Calculated properties

Compound & Theory & Surface energy γ [J/m^2] \\
\hline
TiP-type HfAs (10$\bar{1}$0) & r2SCAN+rVV10 & 1.44 \\